Relaxed structures from a DFT study of Co on Sn's site in SnO2 (P42/mnm)

They can include metastable forms, forms that only their symmetry keeps from distorting, and reference structures, such as a clean host or a free molecule. Many lattices were held, and may come from another functional. Learned potentials proposed many of the starting structures, and made any amorphous part.

A supercell with the defect (1 Co, 80 O and 39 Sn atoms, net moment 1 μB), relaxed in HSE06:
120
Lattice="9.5191 -4.7596 -6.4013 -4.7596 -9.5191 6.4013 -9.5191 4.7596 -6.4013" pbc="T T T"
O 0.874 -0.877 -11.321
Sn 0 0 -9.656
O 1.421 -3.279 -9.617
O -1.45 -1.446 -9.595
O -3.265 1.438 -9.614
O -3.837 -5.691 -7.995
O -0.942 -3.849 -7.996
O 3.822 -3.831 -8.009
Sn -2.389 -2.373 -8.001
Sn 2.358 -2.378 -8.005
O -3.845 -0.913 -7.998
O 0.911 -0.919 -8.021
O -5.687 0.944 -8.01
O -3.404 -8.166 -6.402
O -1.5 -6.273 -6.401
O 3.3 -6.213 -6.401
Sn -4.76 -4.755 -6.401
Sn -0.026 -4.778 -6.401
Sn 4.75 -4.746 -6.401
O -3.307 -3.299 -6.401
O 1.436 -3.306 -6.401
O 6.196 -3.285 -6.401
O -1.461 -1.456 -6.401
O -6.226 -1.446 -6.401
Sn -4.772 0.025 -6.401
Sn 0 0 -6.401
O -8.049 1.431 -6.401
O -3.289 1.462 -6.401
O -5.633 -8.643 -4.92
O -0.931 -8.617 -4.807
O 3.85 -8.593 -4.804
Sn -7.108 -7.164 -4.818
Sn -2.424 -7.193 -4.81
Sn 2.38 -7.139 -4.801
Sn 7.183 -7.086 -4.81
O -3.838 -5.691 -4.807
O 0.91 -5.685 -4.804
O 5.69 -5.662 -4.807
O -5.669 -3.828 -4.795
O -0.942 -3.849 -4.806
O 3.823 -3.832 -4.794
Sn -7.139 -2.38 -4.8
Sn -2.389 -2.373 -4.801
Sn 2.358 -2.379 -4.797
O -8.61 -0.932 -4.795
O -3.845 -0.913 -4.804
O 0.911 -0.918 -4.782
O -5.688 0.944 -4.793
Sn -7.171 2.404 -4.818
O -1.494 -10.958 -3.213
Sn 0.001 -9.529 -3.199
Sn 4.781 -9.511 -3.201
O -3.31 -8.074 -3.194
O 1.46 -8.068 -3.203
O 6.231 -8.042 -3.216
O -6.18 -6.24 -3.216
O -1.472 -6.236 -3.216
O 3.3 -6.211 -3.203
Sn -9.518 -4.77 -3.202
Sn -4.738 -4.752 -3.2
Sn -0.021 -4.768 -3.202
Sn 4.759 -4.75 -3.199
O -8.059 -3.308 -3.198
O -3.288 -3.283 -3.186
O 1.421 -3.279 -3.185
O -10.99 -1.477 -3.186
O -6.22 -1.452 -3.198
O -1.45 -1.445 -3.208
Sn -9.54 -0.008 -3.2
Sn -4.761 0.01 -3.202
O -3.266 1.439 -3.188
Sn 0 0 -3.147
Sn 2.411 -11.924 -1.583
O 0.928 -10.463 -1.609
O -5.671 -8.601 -1.62
O -0.915 -8.606 -1.597
O 3.85 -8.587 -1.607
Sn -7.117 -7.141 -1.604
Sn -2.371 -7.146 -1.6
Sn 2.38 -7.139 -1.601
O -8.582 -5.688 -1.607
O -3.817 -5.67 -1.595
O 0.909 -5.691 -1.607
O -10.45 -3.857 -1.594
O -5.669 -3.834 -1.598
O -0.922 -3.828 -1.594
Sn -11.942 -2.433 -1.592
Sn -7.139 -2.38 -1.601
Sn 2.348 -2.355 -1.583
Sn -2.336 -2.326 -1.592
O -8.609 -0.926 -1.597
O -3.829 -0.903 -1.595
O 0.873 -0.877 -1.481
O -1.471 -10.981 0
O 3.29 -10.951 0
Sn 0.013 -9.544 0
O -3.299 -8.063 0
O 1.466 -8.074 0
O -10.955 -6.234 0
O -6.195 -6.213 0
O -1.453 -6.221 0
Sn -9.509 -4.773 0
Sn 0 -4.764 0
Sn -4.734 -4.741 0
O -8.06 -3.306 0
O -3.26 -3.246 0
O -1.355 -1.353 0
Co 0 0 0
O 0.928 -10.463 1.609
O -5.671 -8.601 1.62
O -0.915 -8.606 1.597
Sn -7.117 -7.141 1.604
Sn -2.37 -7.146 1.6
O -8.582 -5.687 1.607
O -3.817 -5.67 1.595
O -0.922 -3.828 1.594
O -1.495 -10.957 3.213
O -3.31 -8.073 3.194
O -6.18 -6.24 3.216
O -5.634 -8.642 4.92

A supercell with the defect (1 Co, 80 O and 39 Sn atoms, net moment 3 μB), relaxed in HSE06:
120
Lattice="9.5191 -4.7596 -6.4013 -4.7596 -9.5191 6.4013 -9.5191 4.7596 -6.4013" pbc="T T T"
O 0.875 -0.877 -11.334
Sn 0 0 -9.652
O 1.426 -3.271 -9.623
O -1.453 -1.445 -9.613
O -3.266 1.432 -9.621
O -3.83 -5.675 -7.999
O -0.925 -3.831 -8.004
O 3.823 -3.826 -8.009
Sn -2.379 -2.371 -8.007
Sn 2.365 -2.373 -8.008
O -3.837 -0.915 -8.001
O 0.913 -0.917 -8.024
O -5.68 0.939 -8.008
O -3.317 -8.08 -6.401
O -1.451 -6.222 -6.401
O 3.298 -6.214 -6.401
Sn -4.751 -4.752 -6.401
Sn -0.006 -4.759 -6.401
Sn 4.746 -4.751 -6.401
O -3.3 -3.291 -6.401
O 1.445 -3.293 -6.401
O 6.196 -3.289 -6.402
O -1.456 -1.451 -6.401
O -6.22 -1.45 -6.401
Sn -4.763 0.012 -6.401
Sn 0 0 -6.402
O -8.052 1.433 -6.401
O -3.288 1.453 -6.402
O -5.633 -8.643 -4.934
O -0.913 -8.606 -4.806
O 3.832 -8.608 -4.797
Sn -7.12 -7.153 -4.821
Sn -2.395 -7.163 -4.819
Sn 2.38 -7.139 -4.799
Sn 7.154 -7.116 -4.819
O -3.83 -5.675 -4.804
O 0.928 -5.671 -4.797
O 5.672 -5.673 -4.806
O -5.676 -3.831 -4.799
O -0.925 -3.831 -4.799
O 3.823 -3.826 -4.793
Sn -7.139 -2.38 -4.801
Sn -2.379 -2.371 -4.796
Sn 2.364 -2.372 -4.794
O -8.603 -0.928 -4.799
O -3.837 -0.915 -4.801
O 0.913 -0.917 -4.778
O -5.681 0.939 -4.795
Sn -7.158 2.393 -4.82
O -1.493 -10.952 -3.219
Sn 0.001 -9.523 -3.202
Sn 4.773 -9.514 -3.199
O -3.307 -8.074 -3.211
O 1.458 -8.065 -3.2
O 6.224 -8.046 -3.212
O -6.185 -6.248 -3.222
O -1.464 -6.232 -3.212
O 3.301 -6.214 -3.2
Sn -9.518 -4.763 -3.2
Sn -4.746 -4.755 -3.203
Sn -0.014 -4.764 -3.199
Sn 4.759 -4.757 -3.202
O -8.061 -3.305 -3.201
O -3.295 -3.287 -3.189
O 1.425 -3.271 -3.179
O -10.984 -1.473 -3.189
O -6.218 -1.454 -3.201
O -1.452 -1.445 -3.19
Sn -9.533 -0.005 -3.202
Sn -4.761 0.004 -3.2
Sn 0 0 -3.151
O -3.267 1.433 -3.182
Sn 2.398 -11.912 -1.581
O 0.921 -10.458 -1.607
O -5.672 -8.603 -1.623
O -0.922 -8.605 -1.6
O 3.843 -8.591 -1.603
Sn -7.124 -7.147 -1.608
Sn -2.381 -7.148 -1.606
Sn 2.38 -7.139 -1.6
O -8.583 -5.694 -1.608
O -3.834 -5.688 -1.602
O 0.916 -5.688 -1.603
O -10.432 -3.846 -1.596
O -5.687 -3.848 -1.604
O -0.93 -3.844 -1.597
Sn -11.913 -2.403 -1.582
Sn -7.139 -2.38 -1.602
Sn -2.365 -2.356 -1.582
Sn 2.361 -2.366 -1.581
O -8.591 -0.912 -1.604
O -3.847 -0.913 -1.596
O 0.874 -0.876 -1.467
O -1.471 -10.972 0
O 3.293 -10.953 0
Sn 0.004 -9.532 0
O -3.304 -8.068 0
O 1.46 -8.07 0
O -10.955 -6.23 0
O -6.205 -6.226 0
O -1.46 -6.228 0
Sn -9.506 -4.768 0
Sn -4.754 -4.76 0
Sn -0.009 -4.768 0
O -8.057 -3.305 0
O -3.308 -3.297 0
O -1.443 -1.439 0
Co 0 0 0
O 0.921 -10.459 1.607
O -5.673 -8.602 1.622
O -0.922 -8.605 1.6
Sn -7.124 -7.147 1.607
Sn -2.38 -7.148 1.606
O -8.583 -5.693 1.608
O -3.834 -5.688 1.602
O -0.929 -3.844 1.597
O -1.494 -10.951 3.22
O -3.307 -8.074 3.212
O -6.185 -6.248 3.221
O -5.634 -8.642 4.932
